Calculated properties

At the r2SCAN+U level, monoclinic Cr$_{2}$O(PO$_{4}$) in C2/c, No. 15 shows a density of 3.99 g/cm^3 and an energy above the convex hull of competing phases of 38 meV/atom. At the PBE level, orthorhombic Cs$_{2}$PbS$_{2}$ in Ibam, No. 72 (non-spin-polarized) shows a density of 4.36 g/cm^3 and an E$_{coh}$ per atom of 2.96 eV per atom. At the r2SCAN+rVV10 level, hexagonal LiBa$_{3}$Rh in P6$_{3}$/mmc, No. 194 shows a density of 4.10 g/cm^3, an energy above the convex hull of competing phases of 18 meV/atom, an E$_{coh}$ per atom of 2.95 eV per atom and a DOS at E$_{F}$ of 0.75 per eV per atom. According to r2SCAN+rVV10, tetragonal YAgTe$_{2}$ in P$\bar{4}$2$_{1}$m, No. 113 has a density of 6.39 g/cm^3, an energy above the convex hull of competing phases of 2 meV/atom and an E$_{coh}$ per atom of 4.20 eV per atom. In experiments on YAgTe2 (P-421m), the density is 6.45 g/cm³ (tetragonal, AgGdTe2 type, X-ray). According to r2SCAN, tetragonal Ba(OH)Cl·2H$_{2}$O in P4/nmm, No. 129 has a density of 3.18 g/cm^3, an energy above the convex hull of competing phases of -15 meV/atom and an E$_{coh}$ per atom of 3.94 eV per atom. According to r2SCAN, tetragonal Ca$_{4}$Fe$_{3}$CrO$_{8}$ in P$\bar{4}$2m, No. 111 has a density of 4.33 g/cm^3, an energy above the convex hull of competing phases of 113 meV/atom, an E$_{coh}$ per atom of 5.38 eV per atom and a DOS at E$_{F}$ of 0.07 per eV per atom. According to PBE, Co6AlGe6 in P6/mmm has a density of 7.91 g/cm^3, an energy above the convex hull of competing phases of 121 meV/atom, an E$_{coh}$ per atom of 4.44 eV per atom and a DOS at E$_{F}$ of 0.34 per eV per atom. At the r2SCAN level, tetragonal SmBiO in P4/nmm, No. 129 shows a density of 9.12 g/cm^3, an energy above the convex hull of competing phases of 75 meV/atom and a DOS at E$_{F}$ of 0.15 per eV per atom. According to r2SCAN, Cs3SrTlSn3 in P21/m has a density of 4.65 g/cm^3 and an E$_{coh}$ per atom of 2.36 eV per atom. According to r2SCAN, La2Pd2Cu15 in C2/m has a density of 8.68 g/cm^3, an energy above the convex hull of competing phases of 45 meV/atom, an E$_{coh}$ per atom of 4.07 eV per atom and a DOS at E$_{F}$ of 0.27 per eV per atom. At the r2SCAN+rVV10 level, monoclinic As$_{2}$Se$_{2}$S in P2$_{1}$/m, No. 11 shows a density of 4.81 g/cm^3 and an E$_{coh}$ per atom of 3.04 eV per atom. At the PBE level, orthorhombic Cs$_{2}$Li$_{2}$SnSe$_{4}$ in Ibam, No. 72 shows a density of 4.14 g/cm^3 and an E$_{coh}$ per atom of 3.10 eV per atom. According to PBEsol, Er3Ni2Al2Si2 in Amm2 has a density of 7.81 g/cm^3 and a DOS at E$_{F}$ of 0.35 per eV per atom. At the r2SCAN level, tetragonal KNaMn$_{2}$P$_{2}$ in P4/nmm, No. 129 shows a density of 3.12 g/cm^3, an energy above the convex hull of competing phases of 4 meV/atom and an E$_{coh}$ per atom of 3.23 eV per atom. According to r2SCAN+rVV10, hexagonal CuGe in P6$_{3}$/mmc, No. 194 has a density of 7.50 g/cm^3, an energy above the convex hull of competing phases of 106 meV/atom, an E$_{coh}$ per atom of 3.99 eV per atom and a DOS at E$_{F}$ of 0.32 per eV per atom. At the r2SCAN level, monoclinic AgHfF$_{6}$ in C2/m, No. 12 shows a density of 4.65 g/cm^3 and an E$_{coh}$ per atom of 4.78 eV per atom.